First-principles data

Task: estimate the DFT-PBE result for In6As3Sb2P (P31m) (remark: doubtful: it includes the strain energy of another functional's geometry).
Answer: ΔE_mix vs. P3m1 In2AsSb and P3m1 In2AsP -4.016 meV per atom

Task: estimate the DFT-r2SCAN result for the (010) surface plane of PbSnS2 (Amm2) (t_film = 6.1 Å).
Answer: IP 4.91 eV

Task: estimate the DFT-r2SCAN result for the (11-20) surface plane of TlYS2 (R-3m) (t_film = 4.0 Å).
Answer: CBM depth below vacuum 2.81 eV

Task: estimate the DFT-PBEsol result for ZrWN2 (P-6).
Answer: formation energy per atom -1.24 eV per atom

Q: What does DFT-PBEsol give for PdNiSi2 (Pmn21)?
A: The D(E) averaged from about 0.4 eV below to about 0.4 eV above EF is 0.304 states/eV per atom.

Q: What does PBE+D3(BJ) give for a 2D slab of BiSb3Se2Te4 (Cm) (layer number N = 1)?
A: The average electron effective mass is 0.10 mₑ.

Q: What does AM05 give for TiMoN2 (P-6) (remark: doubtful)?
A: The D(E) averaged from about 0.4 eV below to about 0.4 eV above EF is 0.229 states/eV per atom.

Task: estimate the DFT-PBEsol result for In2GaAlN4 (I-4).
Answer: computed largest energy gap near the Fermi level 0.828 eV and computed energy gap between occupied and unoccupied states 0.828 eV